According to PBEsol at r2SCAN's lattice, a defect pair of Si substituting for Hf and F substituting for O in ordered Hf0.5Zr0.5O2 (Pc) (C1-symmetry defect of charge -1 at a 4-fold coordinated oxygen site, polar orthorhombic structure with alternating (001) layers of hafnium and zirconium) has an average distance between the defect Si atom and 2 neighboring O atoms of 1.794 Å and a length of the defect's F-Hf bond of 2.124 Å.